Simulation summary

- clean Cu(111), adsorbed product of the step Cu(acac)2 → Cu(acac)* + acac*, coverage 1.14 per nm²: r2SCAN on r2SCAN+rVV10 geometries (remark: the product may have lower forms) work function Φ of the adsorbate/substrate system 3.62 eV
- 0.25 ML O(hcp)/Ru(0001)-(2×2), adsorbed product of the step WF6 → WF5* + F*, coverage 0.99 per nm²: r2SCAN on r2SCAN+rVV10 geometries (remark: the product may have lower forms) work function Φ of the adsorbate/substrate system 5.87 eV